DFT results

Cl migration along a Σ3 [1-10](112) symmetric tilt boundary of bcc-Mo by PBEsol (remark: the same calculation in r2SCAN missed its lab check) -> energy of the substitutional Cl above the most stable state of Cl there 0.00 eV, energy of the Cl interstitial or interstitialcy above the most stable state of Cl there 1.34 eV